compound, space group, system, expt., theory, remark, electron effective mass [electron masses]
hexagonal ordered W0.5Mo0.5SeTe, P-6m2, +2.25% strain applied along the [1-100] axis, -, rVV10, -, 0.50
trigonal ordered CuGa0.5Al0.5O2, P-3m1, -, -, revPBE+D3(BJ), -, 0.55
monoclinic ordered BeZn0.5Cd0.5O2, Pm, -1% strain applied along the [100] axis, -, PBE, -, 0.31
rhombohedral ordered InGa0.5Al0.5O3, R3, +0.5% equibiaxial strain in (11-20), -, PBEsol, -, 0.22
orthorhombic PbCl2, -, +2.25% equibiaxial strain in (010), -, PBE, doubtful, 0.93
tetragonal TaLaO4, P-4m2, -, -, LDA, -, 0.79
orthorhombic ordered Ge0.5Si0.5O2, Pmn21, -, -, PBE, -, 0.36
trigonal ScLaO3, P3m1, -, -, r2SCAN, -, 1.03
8H-ZnS, P63mc, -, ZnS (phase not stated): electron mass = 0.28 m_e (at Γ), PBEsol, -, 0.17
half-Heusler NiScSb, F-43m, -, -, LDA, doubtful: the gap is so narrow that the bands may be inverted, 0.79
SiO2, P6222, at 5 GPa, "SiO2 (amorphous): electron mass = 0.5 m_e (film, tunnelling effective mass, thermally grown thin oxide, Fowler-Nordheim tunnelling)", TPSS, -, 0.53
trigonal Al7YN8, P3m1, -, -, PBEsol, doubtful, 1.05
cubic NaI, Fm-3m, -1.5% strain applied along the [111] axis, -, r2SCAN, -, 0.28
trigonal SnSi5, P31m, -, -, PBE, doubtful: the gap is so narrow that the bands may be inverted, 0.29
fluorite-type BaCl2, -, +0.5% strain applied along the [001] axis, -, GLLB-SC, doubtful, 0.90
trigonal YLaO3, P3m1, -, -, r²SCAN+rVV10, -, 0.98
rhombohedral CsIF2, R-3m, -, -, PBEsol, -, 0.95
trigonal ordered MoS1.5Se0.5, P3m1, -, -, GLLB-SC, doubtful, 0.58
YTaO4, Cmmm, -, -, LAK, doubtful, 0.94
orthorhombic ordered Sn0.5Ge0.25Si0.25O2, Pmmm, "under biaxial strain of +2% in the (100) plane, other dimensions fixed", -, PBE, -, 0.18
tetragonal AlGa2Sb3, I-4m2, -, -, rSCAN, -, 0.05
ScBiO2Se, I4mm, -, -, PW91, -, 0.33
orthorhombic B2NP, Amm2, pressure: 2 GPa, -, GFN1-xTB (tight binding), -, 0.58
Sn3Si5, C2/c, -2.4% uniaxial strain along [100], -, PBE, doubtful, 0.14
cubic RuSi, P213, fixed FeSi cell, -, r2SCAN, doubtful: the gap is so narrow that the bands may be inverted, 0.62
rhombohedral ordered Ge0.2Si0.8, R3m, +1.5% equibiaxial strain in (0001), -, PBEsol, -, 0.27
trigonal ordered Sc0.5Al0.5N, P3m1, fixed InAlN2 cell, -, LDA, doubtful, 1.46
monoclinic SnSSe, Cc, -, -, PBEsol, -, 0.22
P2O3, Fd-3m, -, -, rev-vdW-DF2, -, 2.95
Sc2LuAlO6, P-6m2, at 6 GPa, -, PBEsol, -, 0.57
NiAs-type BaO, P63/mmc, -, "BaO (phase not stated): electron mass = 0.59 m_e (600 K, Hall mobility)", PBEsol, -, 0.53
rhombohedral Y2O3, R-3c, +1.5% equibiaxial strain in (0001), -, PBE, -, 0.50